Simulation summary

Compound; Space group; Functional; Energy of mixing from Ta2Nb5Pd and Ti2Nb5Pd in the I4/mmm structure [meV/atom]
orthorhombic Nb5PdTaTi; Immm, orthorhombic; PET-MAD-S 1.6 (machine-learned potential); -0.968